r²SCAN-D4//ωB97X-D3(BJ) run on reactant complex of the gas-phase oxidative addition Ir(acac) + HI → IrH(acac)I, singlet; acac: acetylacetonate (remark: not checked against measurements) finished: ΔH(298 K) relative to separated reactants = -124.3 kJ mol⁻¹
PBE0-D3(BJ)//ωB97X-D3(BJ) run on the reactant complex of the gas-phase abstraction Co(tmeda)Cl2 + H → Co(CH3N(CH2)CH2CH2N(CH3)CH3)Cl2 + H2, triplet; tmeda: tetramethylethylenediamine (remark: not checked against measurements) finished: ΔH(298 K) relative to separated reactants = -82.1 kJ mol⁻¹
PBE0-D3(BJ)//ωB97X-D3(BJ) run on the product complex of the gas-phase abstraction WH2Cp2 + Cl → WHCp2 + HCl, doublet (remark: not checked against measurements; strong spin-orbit coupling is left out) finished: ΔH(298 K) relative to separated reactants = -165.8 kJ mol⁻¹
PBE0-D3(BJ)//ωB97X-D3(BJ) run on the reactant complex of the gas-phase ligand exchange Pt(MeCp)(CH3)3 + Al(CH3)3 → Pt(CH3)4 + Al(MeCp)(CH3)2, singlet (remark: not checked against measurements) finished: ΔH(298 K) relative to separated reactants = -15.1 kJ mol⁻¹
PBE0-D3(BJ)//ωB97X-D3(BJ) run on reactant complex of the gas-phase ligand exchange Ni(tmeda)Cl2 + SiH2Cl2 → NiH(tmeda)Cl + SiHCl3, triplet; tmeda: tetramethylethylenediamine (remark: not checked against measurements) finished: ΔH(298 K) relative to separated reactants = -23.2 kJ mol⁻¹
ωB97M-V//ωB97X-D3(BJ) run on product complex of the gas-phase reaction HfCp2Cl2 + Si(OH)2(OSiH3)2 → Hf(OSi(OH)(OSiH3)2)CpCl2 + CpH, singlet; second reactant: a molecular model of a geminal silanol; surface modeled: silica (remark: not checked against measurements) finished: ΔH(298 K) relative to separated reactants = -57.0 kJ mol⁻¹
PW6B95-D3(BJ)//ωB97X-D3(BJ) run on complex of Mo(C2H5)F5 with Al(C2H5)2F formed when MoF6 and Al(C2H5)3 exchange ligands in the gas phase, in the singlet electronic state (remark: not checked against measurements) finished: ΔH(298 K) relative to separated reactants = -209.8 kJ mol⁻¹
ωB97M-V//ωB97X-D3(BJ) run on the reactant complex of the gas-phase reaction Mo(MeCp)(CO)(NO) + B(OH)(OSiH3)2 → MoH(OB(OSiH3)2)(MeCp)(CO)(NO), singlet; second reactant: a molecular model of boron's hydroxyl; surface modeled: silica (remark: not checked against measurements) finished: ΔH(298 K) relative to separated reactants = -151.4 kJ mol⁻¹
r²SCAN-D4//ωB97X-D3(BJ) run on entrance-channel complex of the gas-phase MoO2F2 + AlCl3 → MoO2ClF + AlCl2F exchange reaction, in the singlet electronic state (remark: not checked against measurements) finished: ΔH(298 K) relative to separated reactants = -108.4 kJ mol⁻¹
PW6B95-D3(BJ)//ωB97X-D3(BJ) run on complex formed between HfI4 and SiCl(OSiH3)3 in the gas phase before they react to yield HfClI3 and SiI(OSiH3)3, singlet; second reactant: a molecular model of a chloride; surface modeled: silica (remark: not checked against measurements) finished: ΔH(298 K) relative to separated reactants = -54.6 kJ mol⁻¹
ωB97M-V//ωB97X-D3(BJ) run on intermediate of the gas-phase ligand exchange WH2Cp2 + AlCl3 → WH2CpCl + AlCpCl2, singlet, both breaking and forming bonds present (remark: not checked against measurements) finished: ΔH(298 K) relative to separated reactants = 19.9 kJ mol⁻¹
PBE0-D3(BJ)//ωB97X-D3(BJ) run on the reactant complex of the gas-phase ligand exchange MoO2I2 + Al(CH3)2Cl → MoO2ClI + Al(CH3)2I, singlet (remark: not checked against measurements) finished: ΔH(298 K) relative to separated reactants = -80.3 kJ mol⁻¹
PW6B95-D3(BJ)//ωB97X-D3(BJ) run on intermediate complex in the ligand exchange Hf(CH3O)4 + AlH3 → HfH(CH3O)3 + AlH2(CH3O) in the gas phase, singlet, both breaking and forming bonds present (remark: not checked against measurements) finished: ΔH(298 K) relative to separated reactants = -155.4 kJ mol⁻¹
r²SCAN-D4//ωB97X-D3(BJ) run on exit-channel complex of the gas-phase HfF4 + SiH4 → Hf(SiH3)F3 + HF silylation, in the singlet electronic state (remark: not checked against measurements) finished: ΔH(298 K) relative to separated reactants = 179.3 kJ mol⁻¹
ωB97M-V//ωB97X-D3(BJ) run on the product complex of the gas-phase reaction Si(CH3)3(NHSi(CH3)3) + Si(OH)(OSiH3)3 → Si(OH)(CH3)3 + Si(CH3)3(NHSi(OSiH3)3), singlet; second reactant: a molecular model of a lone silanol; surface modeled: silica (remark: not checked against measurements) finished: ΔH(298 K) relative to separated reactants = -46.0 kJ mol⁻¹
ωB97M-V//ωB97X-D3(BJ) run on complex of Ga(C2H5)2Cl with Al(C2H5)Cl2 formed when Ga(C2H5)3 and AlCl3 exchange ligands in the gas phase, in the singlet electronic state (remark: not checked against measurements) finished: ΔH(298 K) relative to separated reactants = -147.6 kJ mol⁻¹
PW6B95-D3(BJ)//ωB97X-D3(BJ) run on the reactant complex of the gas-phase reaction Hf(CH3O)3Cp + Si(O)(OSiH3)2 → Hf(OSi(OSiH3)2(cyclo[CHCHCHCHCH]))(CH3O)3, singlet; second reactant: a molecular model of a silanone, which is an Si=O; surface modeled: silica (remark: not checked against measurements) finished: ΔH(298 K) relative to separated reactants = -50.1 kJ mol⁻¹
PW6B95-D3(BJ)//ωB97X-D3(BJ) run on product complex of the gas-phase reaction Ti(N(CH3)2)4 + Si(NH2)4 → Ti(NHSi(NH2)3)(N(CH3)2)3 + HN(CH3)2, singlet; second reactant: a molecular model of an amino group; surface modeled: silicon nitride (remark: not checked against measurements) finished: ΔH(298 K) relative to separated reactants = -45.0 kJ mol⁻¹
PW6B95-D3(BJ)//ωB97X-D3(BJ) run on product complex of the gas-phase ligand exchange Ru(Me-amd)2(CO)2 + AlH3 → RuH(Me-amd)(CO)2 + AlH2(Me-amd), singlet; Me-amd: N,N'-dimethylacetamidinate (remark: not checked against measurements) finished: ΔH(298 K) relative to separated reactants = -243.7 kJ mol⁻¹
PW6B95-D3(BJ)//ωB97X-D3(BJ) run on reactant complex of the gas-phase ligand exchange Al(CH3CH(CH3)O)(CH3)2 + AlH3 → AlH(CH3CH(CH3)O)(CH3) + AlH2(CH3), in the singlet electronic state (remark: not checked against measurements) finished: ΔH(298 K) relative to separated reactants = -194.8 kJ mol⁻¹
r²SCAN-D4//ωB97X-D3(BJ) run on pre-reaction complex in the gas-phase reaction of WCl5 with Si(OCH3)(OSiH3)3 to give W(OSi(OSiH3)3)Cl4 and CH3Cl, doublet; second reactant: a molecular model of a methoxy group; surface modeled: silica (remark: not checked against measurements; strong spin-orbit coupling is left out) finished: ΔH(298 K) relative to separated reactants = -68.4 kJ mol⁻¹
r²SCAN-D4//ωB97X-D3(BJ) run on the product complex of the gas-phase ligand exchange ZrCl4 + Zn(C2H5)2 → Zr(C2H5)Cl3 + Zn(C2H5)Cl, singlet (remark: not checked against measurements) finished: ΔH(298 K) relative to separated reactants = -51.4 kJ mol⁻¹
ωB97M-V//ωB97X-D3(BJ) run on product complex of the gas-phase silylation Cu(iPr-amd) + Si2H6 → Cu(SiH3) + SiH3N(C(CH3)(NCH(CH3)2))(CH(CH3)2), singlet; iPr-amd: N,N'-diisopropylacetamidinate (remark: not checked against measurements) finished: ΔH(298 K) relative to separated reactants = -170.9 kJ mol⁻¹
r²SCAN-D4//ωB97X-D3(BJ) run on reactant complex of the gas-phase reaction Ru(chd)(CO)2 + SiH(OSiH3)3 → RuH(Si(OSiH3)3)(chd)(CO)2, singlet; second reactant: a molecular model of a hydride; surface modeled: silica; chd: 1,3-cyclohexadiene (remark: not checked against measurements) finished: ΔH(298 K) relative to separated reactants = -58.8 kJ mol⁻¹
PBE0-D3(BJ)//ωB97X-D3(BJ) run on the product complex of the gas-phase silylation RuCl2(CO)3 + Si2H6 → Ru(SiH3)Cl(CO)3 + SiH3Cl, singlet (remark: not checked against measurements) finished: ΔH(298 K) relative to separated reactants = -151.8 kJ mol⁻¹
ωB97M-V//ωB97X-D3(BJ) run on reactant complex of the gas-phase ligand exchange Ti(N(CH3)2)3Cp + AlH3 → TiH(N(CH3)2)2Cp + AlH2(N(CH3)2), in the singlet electronic state (remark: not checked against measurements) finished: ΔH(298 K) relative to separated reactants = -127.0 kJ mol⁻¹
PW6B95-D3(BJ)//ωB97X-D3(BJ) run on the reactant complex of the gas-phase insertion NbCl5 + SiCl2 → Nb(SiCl3)Cl4, singlet (remark: not checked against measurements) finished: ΔH(298 K) relative to separated reactants = -52.9 kJ mol⁻¹
r²SCAN-D4//ωB97X-D3(BJ) run on the reactant complex of the gas-phase reaction HfCp2Cl2 + B(OH)(OSiH3)2 → Hf(OB(OSiH3)2)CpCl2 + CpH, singlet; second reactant: a molecular model of boron's hydroxyl; surface modeled: silica (remark: not checked against measurements) finished: ΔH(298 K) relative to separated reactants = -29.4 kJ mol⁻¹
ωB97M-V//ωB97X-D3(BJ) (ωB97X-V for some structures) run on intermediate complex in the ligand exchange MoF5 + BH3 → MoHF4 + BH2F in the gas phase, doublet, with both the old and the new bonds (remark: not checked against measurements) finished: ΔH(298 K) relative to separated reactants = -74.8 kJ mol⁻¹
PW6B95-D3(BJ)//ωB97X-D3(BJ) run on reactant complex of the gas-phase ligand exchange Ir(acac)(CO)2 + AlCl3 → IrCl(CO)2 + Al(acac)Cl2, singlet; acac: acetylacetonate (remark: not checked against measurements) finished: ΔH(298 K) relative to separated reactants = -107.1 kJ mol⁻¹
r²SCAN-D4//ωB97X-D3(BJ) run on complex of RuHF4 with SiHCl2F formed when RuF5 and SiH2Cl2 exchange ligands in the gas phase, spin-3/2 state (remark: not checked against measurements) finished: ΔH(298 K) relative to separated reactants = -219.8 kJ mol⁻¹
PW6B95-D3(BJ)//ωB97X-D3(BJ) run on product complex of the gas-phase ligand exchange Ir(acac)(cod) + AlH3 → IrH(cod) + AlH2(acac), singlet; acac: acetylacetonate, cod: 1,5-cyclooctadiene (remark: not checked against measurements) finished: ΔH(298 K) relative to separated reactants = -296.0 kJ mol⁻¹